{"compound": "GeSiO4", "space_group": "No. 65", "method": "PBE", "remark": "doubtful: it includes the strain energy of another functional's geometry", "energy relative to the ordered P-421m structure [meV/atom]": 3.908}
{"compound": "MgNb2O6 (magnesium niobate)", "space_group": "No. 136", "method": "MACE-MPA-0 (machine-learned potential)", "energy relative to the ordered P-421m structure [meV/atom]": 1.481}